Simulation summary

Within HSE06+BSE, LaSnSbO6 in P-31c is found to have an index of refraction at 589 nm (excitons included) of 1.907.